| Compound | Space group | Case | Theory | Remark | Result |
|---|---|---|---|---|---|
| amorphous TiO2 surface bearing 4.1 OH groups per nm² | - | reaction O-H* + Hf(NMe2)4 → O-Hf(NMe2)3* + HNMe2 (Hf(NMe2)4 = tetrakis(dimethylamido)hafnium) at a full inhibitor layer of butanethiol (bound by BuSH + OH* → C4H9S* + H2O; 2.7 per nm²), 1.46 nm² cell, gas at 10 Pa | transition-state theory on rev-vdW-DF2//r²SCAN+rVV10 | not checked against measurements; a lower path may exist; a surface atom is drawn up, over an unknown barrier; from a constrained structure, not a true saddle; one patch of a glass that a learned potential made; the top may be a constrained point on the way into the layer; with estimated vibrations | log10(r_net / s⁻¹) per site at 150 °C, competing reactions neglected -1.1; log10(r_net / s⁻¹) per site at 250 °C, competing reactions neglected -2.0; log10(r_net / s⁻¹) per site at 350 °C, competing reactions neglected -2.6 |
| a-InGaZnO4 cooled at a rate of 3 × 10¹² K/s | - | O atom (bonded to 2 In and 1 Ga; to 1 In, 1 Ga and 1 Zn without the defect; 2.98 Å from the defect) at an O vacancy holding one H (charge +1; as H on metal; the missing O was bonded to 2 In and 1 Zn; nearest metals Zn at 2.1 Å, In at 2.1 Å, In at 2.1 Å, Ga at 3.0 Å and Zn at 3.5 Å) | HSE06 on r²SCAN geometries | such values missed their lab check; a learned potential made the glass | electric quadrupole coupling constant C_Q of the O-17 nucleus 5.84 MHz |
| the gas-phase reaction ZrCp2Me2 + H2O → ZrCp2Me(OH) + CH4 | - | - | ωB97M(2)//PBE0-D3(BJ) | not checked against measurements; the barrier from the reactants' complex may be much higher | ΔH‡ (298 K), one step, relative to separated reactants 22.7 kJ mol⁻¹ |
| WCl6/TiN(100), clean surface | - | coverage 0.86 per nm², intact | r²SCAN+rVV10 | at best metastable, as a reacted form is lower in r2SCAN+rVV10 | shortest adsorbate–surface Cl–Ti distance 2.50 Å; largest change in W–Cl bond distance upon adsorption 0.194 Å |
| *Al(C2H5)3Cl + *Rh(PF3)2 → *Al(C2H5)2Cl + *Rh(C2H5)(PF3)2 on the mixed Al/Rh-terminated RhAl(110) surface | - | - | harmonic transition-state theory on optB88-vdW//rev-vdW-DF2 | the same calculation in rev-vdW-DF2 missed its lab check on barriers; only an estimate, as no saddle converged; further bonds break past the saddle | log10 of the site-normalized forward rate constant in s⁻¹ at unit coverages, 200 °C 1.6; log10 of the site-normalized forward rate constant in s⁻¹ at unit coverages, 300 °C 3.4; log10 of the site-normalized forward rate constant in s⁻¹ at unit coverages, 400 °C 4.8; log10 of the reverse rate constant in s⁻¹ at 300 °C, per site at unit coverages 1.9 |
| Mo(110), with half a layer of O in threefold hollows (2×1) | - | - | r²SCAN+rVV10 | - | work function Φ 5.18 eV |
| I2 intrinsic stacking fault on (0001) in a random hcp Ru0.917Mo0.083 alloy | - | without segregation | PBEsol on r²SCAN geometries | the same calculation in r2SCAN missed its lab check | stacking fault energy 621 mJ/m² |
| gas-phase dissociation AlMe2(SMe)⁻ → AlMe2 + SMe⁻ | - | - | ωB97M-V//ωB97X-D3(BJ) | not checked against measurements | 0 K dissociation energy 2.24 eV |
| monoclinic HfO2 | - | Hf-site Ag, net spin 0 μB at charge +1 and 1 μB at charge 0 | DD-r²SCAN | one charge is never the lowest (negative U); such values missed their lab check | reorganisation energy λ for q = 0, starting at the q = +1 equilibrium geometry 1.69 eV |
| gaseous PtO3 | - | name: platinum trioxide | r²SCAN-D4//ωB97X-D3(BJ) | the singlet is spin-contaminated, so the true gap is probably about twice this | electronic energy of the singlet state with respect to the triplet state 0.33 eV |
| gaseous PbEt3 | - | - | ωB97M-V//PBE0-D3(BJ) | - | ground-state multiplicity 2 |
| gas-phase oxidative-addition pathway from IrCl(CO)3 + SiH4 to IrH(SiH3)Cl(CO)3 | - | - | ωB97X-D3(BJ) | - | Δ‡S at 298 K and 1 bar (singlet PES, referenced to separated reactants) -133.4 J/(mol K); zero-point energy of the singlet transition state relative to the separated reactants 3.6 kJ mol⁻¹ |
| gas-phase reaction MoH6 + NH3 → MoH5(NH2) + H2 | - | - | transition-state theory on PBE0-D3(BJ) | not checked against measurements; the reactants first form a complex; the barrier from the reactants' complex may be much higher | log10 of the reaction frequency per molecule (s⁻¹) in 100 Pa of co-reactant at 200 °C 6.4; log10 of the reaction frequency per molecule (s⁻¹) in 100 Pa of co-reactant at 300 °C 5.9; log10 of the reaction frequency per molecule (s⁻¹) in 100 Pa of co-reactant at 400 °C 5.6 |
| aqueous half-reaction [WO(OH)(H2O)4]²⁺ + e⁻ ⇌ [W(OH)3(H2O)3]⁺ | - | - | ωB97M-V/SMD//B3LYP-D4 with 12 explicit outer waters | the method's mean absolute error on like measurements is 0.19 V | standard-state reduction potential referenced to SHE -0.72 V |
| 2H-WS2 | P63/mmc | Co on W's site | r²SCAN+rVV10 with HSE06 band edges | a charge may not be stable; this method missed its lab check | highest stable charge state 1 e |
| BO adsorbed on Si-terminated TaSi2(10-12) | - | - | rev-vdW-DF2 | this method missed its lab check | reaction energy to form it from the gases BH3, H2O and H2 -1.85 eV |
| gas-phase dissociative electron attachment e⁻ + Mg(NMe2)2 → Mg(NMe2)⁻ + NMe2 | - | - | r²SCAN-D4//ωB97X-D3(BJ) | not checked against measurements | thermochemical threshold at 0 K 1.48 eV |
| one Si atom on unsupported monolayer graphene containing a six-atom ring vacancy with substitutional N at its 6 edge sites | - | - | r²SCAN+rVV10 | r2SCAN+rVV10 missed the one such barrier measured; the atom falls into the opening, which then holds it | permeation barrier across the sheet relative to the landing site 0.00 eV |
| the gas-phase dissociative ionization e⁻ + Fe(CO)3(NCMe) → Fe(CO)3⁺ + MeCN + 2 e⁻ | - | NCMe: acetonitrile | B2GP-PLYP-D3(BJ)//ωB97X-D3(BJ) | not checked against measurements; spin-contaminated | thermochemical threshold at 0 K 8.20 eV |
| bare β-Si3N4(0001) | - | surface Si atom (bonded to 3 N, and to C of the adsorbate; 0.1 Å below the adsorbate-free surface's top heavy atom) beside reacted CH4 (split into CH3 (on Si) and H (on N)), coverage 0.67 per nm² | r²SCAN on r²SCAN+rVV10 geometries | the surface is metastable, as it has a lower form; other products may be lower | Si Bader charge (ground state) 2.98 e; net Bader charge of the core-ionized silicon atom, core-hole charge included 2.66 e |
| Mo2CoB2 | Immm | - | r2SCAN meta-GGA | not checked against measurements | Fermi surface area (both spin channels included) 29.1 Å⁻²; mean Fermi velocity v_F 3.86 ×10⁵ m/s; electronic density of states at the Fermi energy, N(E_F) 0.535 states/(eV atom) |
| lone Re adatom at an A-type step edge on the Re(0001) surface | - | - | r²SCAN+rVV10 | - | closest Re contact distance at the base of the step 2.46 Å; Bader net atomic charge at the bottom of the step -0.15 e; Hirshfeld local magnetic moment magnitude at the bottom of the step 0.00 μ_B |
| CH2C(O)CHCCHC on Rh(111) | - | - | rev-vdW-DF2 | this method missed its lab check | reaction energy to form it from the gases CH4, H2O and H2 6.06 eV |
| wurtzite ZnO doped with 25% Cd on the cation sites | - | stress-free, one quasi-random Zn36Cd12O48 cell, uniform polarization reversal through the layered hexagonal structure | HSE06 on r²SCAN+rVV10 geometries | - | computed E_gap (at the transition state) 2.09 eV |
| a-InGaZnO (In:Ga:Zn = 1:3:6) | - | O atom (bonded to 1 In, 1 Ga and 2 Zn; 2.76 Å from the defect) at an O vacancy holding one H (charge +1; as H on metal; the missing O was bonded to 1 In, 1 Ga and 2 Zn; nearest metals Ga at 1.9 Å, Zn at 2.0 Å, Zn at 2.4 Å, In at 2.8 Å and Zn at 3.6 Å) | HSE06 on r²SCAN geometries | such values missed their lab check; a learned potential made the glass | electric quadrupole coupling constant C_Q of the O-17 nucleus -2.49 MHz |
| fifth intermediate in the aqueous cleavage of the Si-N bond of Si(NH2)3-NHSiF3 (a cluster model of silicon nitride) by water (helped by H3PO4) | - | 3 further explicit waters, etchant at 1 mol/L, associative path; at this point: adduct | B3LYP-D4/C-PCM | - | Si-N bond distance (bond to the leaving group) 2.058 Å; internuclear separation R(Si–O) of the new bond 1.673 Å; bond angle between the newly attached and departing groups 82 degrees |
| the reaction Nb(Cp)* → Nb(cyclo[CCHCHCHCH])* + H* on Si-terminated NbSi2(10-12) | - | - | rev-vdW-DF2 | this method puts whole depositions too far uphill | reaction energy relative to isolated adsorbed species, without coadsorbate interactions 0.16 eV |
| [Ta(O2)2(OH)3]²⁻ dianion in the aqueous phase | - | pentagonal bipyramidal, singlet, ligand bound by 4 O; ligand, in any protonation state: peroxide | ωB97M-V/SMD//B3LYP-D4 with 12 explicit outer waters | - | intrinsic atomic orbital charge summed over the explicit outer waters -0.55 e |
| Te-doped polar orthorhombic Hf0.5Zr0.5O2 (Pca2₁) with Te on 6.25% of cation sites | - | stress-free, one quasi-random Hf15Zr15Te2O64 cell, uniform polarization reversal with oxygen crossing the cation planes, through Pbcm | DFT-LDA | the same calculation in r2SCAN+rVV10 missed its lab check; real films switch at far lower fields | theoretical intrinsic coercivity from the steepest slope of the polarization-reversal path, forward 17.3 MV/cm; backward intrinsic coercive field (maximum-slope estimate from the switching path) 17.5 MV/cm |
| tetragonal (P42/nmc) phase of Hf0.5Zr0.5O2 doped with Mg on 3.12% of cation sites, with 1.56% of the O sites vacant for charge compensation | - | clamped to the polar phase's (111) plane at -3% biaxial strain, in its own lowest orientation, one quasi-random Zr16Hf15MgO63 cell | GGA-PBEsol | not checked against measurements; the tetragonal cell is distorted, and is tetragonal only on average | pseudocubic short-axis length 5.112 Å; middle pseudocubic lattice parameter 5.116 Å; largest pseudocubic lattice parameter 5.246 Å |
| fluorinated (10-10) facet of wurtzite-phase ZnO carrying 11.9 F per square nanometre | - | reaction Zn* + F* + HI(g) → ZnI* + HF(g) at a top Zn atom (originally bonded to 4 F and 1 O), 1.34 nm² cell | ωB97M-V//r²SCAN+rVV10 | not checked against measurements; the surface is metastable, as it has a lower form | reaction energy ΔE for taking up the ligand -0.87 eV |
| elementary step Ni(CH2CHCH)* → Ni* + CH2CHCH* on the Si-terminated NiSi2(111) slab | - | - | optB88-vdW//rev-vdW-DF2 | this method puts whole depositions too far uphill | reaction energy relative to isolated adsorbed species, without coadsorbate interactions -0.41 eV |